First-principles data

Compound, Space group, System, Method, Remark, Result
a-Ga-Zn-O (cation ratio Ga:Zn = 1:1), -, "O atom (bonded to 1 Ga and 2 Zn at 1.82 to 1.95 Å) (the highest in coupling of 3 such), defect-free, quenched sample 5", r2SCAN meta-GGA, such values missed their lab check; a learned potential made the glass, C_Q (e²qQ/h) of ¹⁷O 4.96 MHz; EFG asymmetry parameter η 0.51
cubic germanium, "Fd3̄m, cubic", "Ti_Ge at the 90° Shockley partial, Burgers vector 1/6⟨112⟩, line along ⟨110⟩, glide plane (111), core structure: glide set, with the double-period reconstruction, one defect per 16.1 Å of line", r2SCAN meta-GGA, this method missed its lab check in Si, binding energy to the dislocation (positive = attractive) at a Fermi level 0.02 eV above the VBM 1.03 eV; binding energy to the dislocation (positive = attractive) at a Fermi level 0.24 eV above the VBM 1.19 eV
pristine NiSi(010) in the Pnma setting with b as the smallest lattice parameter, -, "surface Ni atom (bonded to 4 Si, and to 2 C of the adsorbate; 0.1 Å above the adsorbate-free surface's top heavy atom) beside intact adsorbed Ru(EtCp)2, coverage 0.44 per nm²", RPBE ΔSCF on r2SCAN+rVV10 geometries, "its lab check passed, but had no case like this; the thin slab distorts; the surface is metastable, as it has a lower form; partly dissociated, with a bond stretched by over 18%; its calibration, in a metal, may not carry over", "Ni 2p3/2 binding energy (referenced to the Fermi level, calibrated to one measured line) 852.95 eV"
α-cristobalite SiO2(101) with 4.9 single silanols per nm², -, "O atom (in C7H9O3Ru; bonded to O and C; one of 2 alike) of the adsorbed product of the step O-Ru(EtCp)* + O3 → O-Ru(EtCpO3)* (earlier: Ru(EtCp)(dmpd) binds at O-H and loses dmpd as Hdmpd; dmpd = 2,4-dimethylpentadienyl), coverage 0.61 per nm²", HSE06 ΔSCF on r2SCAN+rVV10 geometries, "not checked against measurements; the product may have lower forms; less sure, as electrons probably drifted into a level that the hole pulls down", chemical shift ΔEb of the oxygen 1s binding energy relative to oxygen bonded to oxygen in O₃ vapour -2.50 eV
gaseous Mn(MeCp)(CO)3, -, name: tricarbonyl(methylcyclopentadienyl)manganese, binary-encounter-Bethe (BEB) theory on G0W0 levels//ωB97X-D3(BJ), not checked against measurements, electron-impact TICS at 8 eV 0.0235 Å²; electron-impact TICS at 10 eV 0.626 Å²; electron-impact TICS at 12 eV 1.56 Å²; electron-impact TICS at 15 eV 3.37 Å²; electron-impact TICS at 20 eV 8.60 Å²; electron-impact TICS at 30 eV 17.0 Å²
orthorhombic molybdenum mononitride, "Pnma, orthorhombic", "F at a vacancy trap on the N sublattice, F next to 6 Mo and 2 N, including the vacancy's formation, F taken from HF with release of H2, removed N referred to the pure element", RPBE on rescaled r2SCAN geometries, "not checked against measurements; the defect's cell may have distorted, which slightly raises its energy", dissolution energy neglecting zero-point vibrations 2.90 eV; energy of dissolution (r2SCAN ZPVE included) 2.84 eV
SiH₃SiHSiH₃ on Mo₃Si(110) with Si termination and an F precoverage of 14.8 per nm², -, 1.35 nm² cell, RPBE//rev-vdW-DF2, the same calculation in rev-vdW-DF2 missed its lab check on clean surfaces; the surface itself rearranges; the layer rearranges into a lower form than its reference; an adsorbate has partly split; may include a further rebuilding of the surface, adsorption energy relative to that on the clean surface (positive = destabilized) 2.87 eV
NbN, P-6m2, "dissolved Fe, rich limits set by the pure elements or spontaneous vacancies, ignoring other compounds", optB86b-vdW on r2SCAN geometries, not checked against measurements, "equilibrium Ea for interstitial diffusion from the ground-state site, Nb-rich 6.43 eV; equilibrium Ea for interstitial diffusion from the ground-state site, N-rich 9.10 eV"
4H-carborundum, "P6₃mc, hexagonal", "pair made of a Ga atom occupying a Si lattice site and a Ti atom occupying a Si lattice site, 4H polytype, charge 0, spin 1/2, on the hexagonal site of Si and the quasi-cubic site of Si, about Cs symmetry, nucleus: C with 4 Si at 1.87 to 1.89 Å, 2.99 Å from the atom with the most spin, mean of 2 alike", HSE06 hybrid DFT, probably depends on the cell's size, smallest-magnitude principal component of the carbon-13 HFC tensor -0.61 MHz; intermediate-magnitude principal value of the ¹³C hyperfine tensor -0.91 MHz; largest-magnitude principal value of the ¹³C hyperfine tensor 8.32 MHz; core-polarization contribution to the ¹³C isotropic hyperfine coupling constant -3.46 MHz
"zb-GaN:Sr,Hf with Sr on 8.33% and Hf on 8.33% of cation sites", -, "stress-free, one quasi-random Ga40Sr4Hf4N48 cell", DFT-LDA, not checked against measurements, lattice constant a 4.567 Å
a-In-Zn-O (cation ratio In:Zn = 2:1), -, "O atom (bonded to 3 In and 1 Zn; 2.84 Å from the defect) at an O vacancy holding one H (charge +1; as H on metal; the missing O was bonded to 2 In and 1 Zn; nearest metals Zn at 1.8 Å, In at 2.1 Å, In at 2.6 Å, In at 3.7 Å and Zn at 3.8 Å)", LAK on r2SCAN geometries, such values missed their lab check; a learned potential made the glass; includes a lasting rearrangement of the glass, C_Q (e²qQ/h) of ¹⁷O 1.58 MHz
V_O near the SiO₂/Si(110) interface, -, "5.0 Å into the amorphous SiO2 from interface 1, total charge 0, reaction: Si-Si + a free H atom → Si• + H-Si, or a bridge of H", r2SCAN meta-GGA, one path at one site in one model; not checked against measurements, reactant-state energy relative to the neutral site and a H atom in vacuum -0.03 eV; energy of the transition state relative to the neutral site alone and a free H atom 0.92 eV; energy of the final state relative to the neutral site alone and an isolated H atom -1.52 eV
the reaction CH3CCH3* → CH3CCH2* + H* on Al-terminated NiAl(100), -, -, optB88-vdW//rev-vdW-DF2, the same calculation in rev-vdW-DF2 missed its lab check, "forward barrier Ea,fwd, referenced to the adsorbed reactant 0.96 eV"
α-quartz GeO2, P3121, "Mg on Ge's site, charge -1, spin 1/2, about C2 symmetry, nucleus: Ge with 4 O at 1.74 to 1.76 Å, 1.74 Å from the atom with the most spin, mean of 2 alike", PBEsol on HSE06 geometries, -, e²qQ/h of ⁷³Ge 20.6 MHz; integrated spin magnetization in the atom's Voronoi volume -0.002 electrons
C on Si's site near the interface of nitrided SiO2 on the polar faces of 4H-SiC, -, "0.7 Å into the 4H-SiC from interface 1, the Si face, (0001), of 4H-SiC against nitrided SiO2", TASK, one site in one model; shallow levels aren't counted, stable charge state q at EF = EV (4H-SiC) 1 e; equilibrium defect charge with EF aligned to the bottom of the conduction band of 4H-SiC -2 e
θ-aluminum(III) oxide, -, "interstitial Be, in the lowest form on its migration path", r2SCAN meta-GGA, a rival form or path lies close; not checked against measurements, "defect relaxation volume in charge state +2 at EF = E_VBM 5.5 Å^3; trace of the relaxation volume tensor for q = +2, EF at the CBM 19.9 Å^3"
the aqueous cleavage of the Si-N bond of SiF3-NHSiH3 (a cluster model of silicon nitride) by F⁻, -, "4 further explicit waters, etchant at 1 mol/L, associative path", ωB97M-V/C-PCM//B3LYP-D4, this method missed its lab check; the change with temperature is unreliable; ωB97M-V's Si-N barriers are far below those from measured etch rates, common logarithm of the transition-state theory (TST) rate per bond per second in 1 molar etchant at 80 °C 6.5
otherwise H-covered Si(110), -, "reaction CH3* + H* → CH4(g) (recombinative desorption) at two top atoms that face each other across a trough (Ge-CH3 and Ge-H), 1.25 nm² cell", rev-vdW-DF2//r2SCAN+rVV10, "not checked against measurements; a state with two lone dangling bonds may have a lower, spin-polarized form", "reaction energy to the separated products 1.20 eV; ΔEr to the adsorbed product state, prior to desorption 1.10 eV; E_des of the gaseous product 0.10 eV"
"GB diffusion of C in fcc Au, Σ9 (221)[11̄0] symmetric tilt boundary", -, -, RPBE, the same calculation in r2SCAN missed its lab check, "Ea along [11̄0], with any defect formation energy included 0.45 eV; Ea along [114̄], with any defect formation energy included 0.61 eV; activation energy in the easiest direction minus the bulk value -0.04 eV; Qgb,min − Q_bulk + E_seg -0.54 eV"
diamond (space group Fd-3m) doped with 3.12 at.% substitutional bismuth on carbon sites (5.5×10²¹ atoms/cm³), -, "periodic array of neutral dopants, at the undoped r2SCAN lattice, no spin-orbit coupling", TASK on r2SCAN geometries, not checked against measurements; its carriers are neither clearly free nor bound, mean energy of the Bi s level in the conduction band (above the valence band edge) 4.02 eV; bottom of the Bi s level in the conduction band (above the valence band edge) 3.53 eV; top of the Bi s level in the conduction band (above the valence band edge) 4.40 eV; filling of the Bi s level in the conduction band 27 %; share on Bi of the Bi s level in the conduction band 34 %
bare Al(111), -, "ordered monolayer of the alkyne C10H18 (R-C≡CH → RCC* + ½ H2, R = octyl), 3.63 molecules per nm², 1 per cell", rev-vdW-DF2, this kind of calculation missed its lab check; such tilts were far too large, chain tilt angle from the surface normal 50 degrees
the reaction Rh(C2H4)2Cp(g) + 5/2 N2H4(g) → Rh(s) + 2 C2H4(g) + 5 HCN(g) + 5 H2(g), -, -, optB88-vdW//rev-vdW-DF2, "this method missed its lab check, putting depositions too far uphill", "electronic energy change of the reaction, ΔE 5.05 eV; ΔG at 200 °C with each gas at 1 bar -2.31 eV; ΔG at 300 °C with each gas at 1 bar -3.53 eV; ΔG at 400 °C with each gas at 1 bar -4.75 eV"
non-crystalline In–Ga–Zn oxide with [In]:[Ga]:[Zn] = 1:3:6, -, "Ga atom (bonded to 4 O; 3.39 Å from the defect) at an O vacancy holding one H (charge -1; as H on metal; the missing O was bonded to 1 Ga and 3 Zn; nearest metals Zn at 1.9 Å, Zn at 2.0 Å, Ga at 2.1 Å, Zn at 2.7 Å and Ga at 2.8 Å)", HSE06 on r2SCAN geometries, "such values missed their lab check; a learned potential made the glass; metals trap two of the electrons, and in HSE06 such forms are almost never as stable as charge +1", ⁷¹Ga quadrupole coupling constant (C_Q) 5.9 MHz
cubic aluminium arsenide, "F4̄3m, cubic", "primary knock-on arsenic atom, bonded to 4 Al, 144-atom cell at 0 K, kicked along [0.75 0.4 1], 54° from pointing at a bonded neighbour, on a line that passes 1.4 Å from the As atom 3.8 Å ahead", r2SCAN molecular dynamics, not checked against measurements, displacement threshold energy Ed for creating a stable defect of any kind 16.4 eV; TDE for Frenkel pair production (PKA or any other atom) 16.4 eV